YMnRuC2 [I-4m2, tetragonal]
functional: DFT-r2SCAN
elastic constant (C11): 288 GPa
elastic constant (C12): 125 GPa
elastic constant (C13): 94.4 GPa
elastic constant (C33): 226 GPa
elastic constant (C44): 17.7 GPa
elastic constant (C66): 146 GPa

Nd3NiGaS7 [P63]
functional: DFT-r2SCAN
elastic constant (C11): 106 GPa
elastic constant (C12): 32.8 GPa
elastic constant (C13): 49.9 GPa
elastic constant (C33): 88.3 GPa
elastic constant (C44): 37.0 GPa

Mg8IrSn2 [Immm, orthorhombic]
functional: DFT-r2SCAN
elastic constant (C44): 26.1 GPa
elastic constant (C55): 14.9 GPa
elastic constant (C66): 50.4 GPa

RbSb [P2_1/c, monoclinic]
functional: r²SCAN+rVV10
elastic constant (C46): -1.3 GPa

Sr2Ir2Ga3 [C2/m, monoclinic]
functional: DFT-r2SCAN
elastic constant (C46): 5.1 GPa

CoAlSi [F-43m, cubic]
functional: DFT-r2SCAN
elastic constant (C11): 234 GPa
elastic constant (C12): 122 GPa
elastic constant (C44): 65.4 GPa

Ca4Au3In [Pmmm, orthorhombic]
functional: DFT-r2SCAN
elastic constant (C44): 15.2 GPa
elastic constant (C55): 26.9 GPa
elastic constant (C66): 26.1 GPa

La8Ir4Ag [C2/m]
functional: DFT-r2SCAN
elastic constant (C44): 6.2 GPa
elastic constant (C55): 9.2 GPa
elastic constant (C66): 19.0 GPa
elastic constant (C15): 2.1 GPa
elastic constant (C25): 1.1 GPa
elastic constant (C35): 7.9 GPa